| crystal | symmetry | case | theory | remark | result |
|---|---|---|---|---|---|
| step in which adsorbed CH3C(C)C(CH2)O and adsorbed O react to give adsorbed CH3C(C)C(CH)O and adsorbed OH on Ru(0001) | - | - | harmonic transition-state theory on RPBE//rev-vdW-DF2 | - | log10 of the forward reaction rate per site in s⁻¹ at unit coverages and 200 °C -5.5; log10 of the forward reaction rate per site in s⁻¹ at unit coverages and 300 °C -2.2; log10 of the forward reaction rate per site in s⁻¹ at unit coverages and 400 °C 0.1; log₁₀(k_−1/s⁻¹), reverse step, per site with θ = 1 for each reacting adsorbate, T = 300 °C 0.8 |
| clean (110) surface of tungsten | - | reaction CF3C2H4SH → C3H4F3S* + H* (by C-H scission), at a gas pressure of 10 Pa, in a 1.13 nm² simulation cell | transition-state theory on optB88-vdW//r2SCAN+rVV10 | r2SCAN+rVV10 missed its lab check on sticking probabilities; with estimated vibrations | lg(k/s⁻¹) for the reaction starting from the adsorbed state, 250 °C 6.2 |
| clean (111) surface of platinum | - | butanal adsorbed, 1.07 nm² surface unit cell | transition-state theory on r2SCAN+rVV10 | its electronic state is in doubt | Arrhenius desorption activation energy of the intact molecule at 250 °C 0.90 eV; base-10 logarithm of the Arrhenius A factor for non-dissociative desorption in s⁻¹ at 250 °C 18.3; log10 k_des (k_des in s⁻¹) for desorption of the intact molecule at 150 °C 7.5; log10 k_des (k_des in s⁻¹) for desorption of the intact molecule at 250 °C 9.6; log10 k_des (k_des in s⁻¹) for desorption of the intact molecule at 350 °C 11.0; log10 k_des (k_des in s⁻¹) for desorption of the intact molecule at 450 °C 12.0 |
| C dangling bond (backed by three Si, a C adatom over a second-layer C) with added F near the interface of SiO2 on the polar faces of 4H-SiC | - | 0.4 Å inside the amorphous SiO2 layer from interface 1, which it forms with the Si face ((0001)) of 4H-SiC | HSE | one site in one model; the site was built around H, so may be tight; a lower structure may be missing; not checked against measurements | Eb(F) at constant q = 0 (vs. free F atom, Eb > 0 means bound) 4.76 eV; energy released on capture of an isolated fluorine atom from vacuum (EF − EV = 0 in 4H-SiC) 2.27 eV; energy cost of removing the bound F as a free atom with EF at mid-gap of 4H-SiC 3.84 eV; binding energy with respect to free atomic fluorine for a Fermi level at the 4H-SiC conduction-band edge (positive means favourable) 4.76 eV |
| H-covered Si(100)-p(2×1) with all dimers doubly occupied (one H per dimer Si) | - | C atom (in CH3; bonded to 3 H, and to Si of the surface) of reacted CH2 (turned into CH3 (with H from the slab, on Si)), adsorbed at an areal density of 0.85/nm² | HSE06 ΔSCF on r2SCAN+rVV10 geometries | not checked against measurements; other products may be lower | carbon 1s core-electron binding energy shift (ΔCEBE) from C bonded to 4 H in gaseous CH4 -2.07 eV |
| aluminum nitride | P63mc | TED, Burgers vector 1/3⟨11-20⟩, line along [0001], glide plane (1-100), core structure: 5/7 ring, dipole array with cores 18 Å apart | r²SCAN | not checked against measurements; microscopy shows another core structure | d_min(Al-N) at the core 1.81 Å; maximum Al–N bond length at the dislocation core 2.05 Å; homonuclear Al-Al bond length at the core 2.28 Å; homonuclear N-N bond length at the core 1.61 Å |
| formation of TiCl3* and CH4* from Ti(CH3)Cl3* and H* on Al-terminated γ-TiAl(110) | - | - | harmonic transition-state theory on RPBE//rev-vdW-DF2 | may include the slab's own magnetism; a much lower path may exist | log₁₀(k_−1/s⁻¹), reverse step, per site with θ = 1 for each reacting adsorbate, T = 300 °C -2.5 |
| polar orthorhombic (Pca21) ZrO2 with Ba on 3.12% of the cation sites and compensating vacancies on 1.56% of the O sites | - | (001) film at +2% biaxial strain, one quasi-random Zr31BaO63 cell, single domain, axis 1 the long one and 3 along the polarization as counted from fluorite | r²SCAN | not checked against measurements | substrate-clamped piezoelectric constant d33,f in the out-of-plane direction -6.62 pm/V |
| Sc + Ba system (two neutral atoms in free space) | - | spin-polarized (unrestricted), lowest state found | scalar-relativistic LDA | unlike r2SCAN's | net number of unpaired spins at a separation of 0.4 Å 3; net number of unpaired spins at a separation of 2 Å 1; net number of unpaired spins at a separation of 2.2 Å 1 |
| aqueous-phase reaction of F⁻ with Si(SiH3)F2-SiH3 (Si cluster model) that breaks the Si-Si bond | - | 1 M etchant, 3 more waters treated explicitly, associative channel | ωB97M-V/SMD//B3LYP-D4 | this method missed its lab check | contribution of the gas-phase electronic energy to Δ‡G at T = 25 °C 67.0 kJ mol⁻¹; continuum solvation contribution to ΔG‡ at 25 °C -4.7 kJ mol⁻¹; zero-point component ΔE_ZPE of the Gibbs activation energy at 25 °C -5.7 kJ mol⁻¹; thermal enthalpy term in the activation free energy at 25 °C -2.0 kJ mol⁻¹; activation entropy term −TΔS‡ at 25 °C 2.0 kJ mol⁻¹ |
| a free-standing (100) film of 6 cation layers cut from antipolar orthorhombic (Pbca) HfO2 | - | indexed on a 10.0 × 5.2 × 5.0 Å cell, with 3 H2O taken up on each face per 26 Å² cell | r2SCAN+rVV10 | not checked against measurements | surface stress fxx (x along the 5.04 Å cell edge, tensile > 0) -1.31 N/m; surface stress perpendicular to the 5.04 Å cell edge (tensile positive) -1.84 N/m; absolute value of the shear surface stress τxy with x parallel to the 5.04 Å lattice vector 0.07 N/m |
| amorphous indium gallium oxide with an atomic In:Ga ratio of 3:1 | - | In atom (bonded to 6 O; 3.59 Å from the defect) at an O vacancy holding two H (charge 0; as two H on metals; the missing O was bonded to 1 In and 2 Ga; nearest metals Ga at 1.8 Å, In at 2.2 Å, Ga at 2.5 Å, Ga at 2.9 Å and Ga at 3.5 Å) | LAK on r2SCAN geometries | such values missed their lab check, which had only other elements; a learned potential made the glass | quadrupole coupling constant C_Q of ¹¹⁵In 221 MHz |